DFT results

TiW2 [I4/mmm] was studied in DFT (PBEsol), where its density of states within about 0.2 eV of the Fermi level equals 0.944 states/eV per atom and its mean Fermi velocity equals 4.453 10⁵ m/s.

Within rev-vdW-DF2, a neutral S-site vacancy (VS) (next to 1 Mo and 2 W) in W2TiMoS8 [Pmm2] (pure-element reservoirs, 24-atom supercell) (remark: doubtful: it includes the strain energy of another functional's geometry) is found to have a formation energy of 3.61 eV.